Computed values

[r²SCAN] Mn2NF (space group Cm, no. 8): magnetic moment = 0.00 μB per atom
[r2SCAN+rVV10] Ni4Al (space group P4/mmm): magnetic moment = 0.34 μB per atom
[HSE] Mg2Sn2AsP3 (space group C2, no. 5): magnetic moment = 0.00 μB per atom
[HSE06+D3] lanthanum sulfide (space group Pnma, no. 62): magnetic moment = 0.00 μB per atom
[HSE] FePO4 (space group Cmcm): magnetic moment = 0.00 μB per atom
[r2SCAN+rVV10] monoclinic zinc tungstate: magnetic moment = 0.00 μB per atom
[r2SCAN+rVV10] Sc2MoO6 (space group P321, no. 150): magnetic moment = 0.00 μB per atom
[r²SCAN] Ce2Ni4Ga3 (space group Cmce): magnetic moment = 0.00 μB per atom